{"formula": "rutile-type ZrO₂", "xc": "r2SCAN", "density [g/cm³]": 5.30, "cohesive energy [eV/atom]": 7.47, "measured": "ZrO2 (phase not stated): cohesive energy 7.6 eV per atom; ZrO2 (α, P21/c): density 5.68 g/cm³"}